The (01-17) surface of SrO (P-3m1) was studied in r²SCAN (remark: on (01−17), C next to Sr, H to O and Sr), where its activation barrier E_a for CH₄(ads) dissociation calculated with the r2SCAN functional equals 0.47 eV, its energy barrier for dissociating gaseous CH₄ on the surface (r²SCAN) equals 0.22 eV and its DFT-r2SCAN transition-state energy for bond cleavage in CH₄ equals 0.22 eV.